## Bi₂La₃Se in Immm
SG4 results
atomic volume: 32.4 Å³ per atom

## HfPtNiAl in F-43m
SevenNet-l3i5 (machine-learned potential) results
atomic volume: 15.6 Å³ per atom

## chalcopyrite zinc silicon nitride, +1% (110) biaxial strain
HISS results
atomic volume: 10.2 Å³ per atom

## ordered Ba₀.₅Sr₀.₅ZrO₃ in R3
vdW-DF3-opt1 results
atomic volume: 15.4 Å³ per atom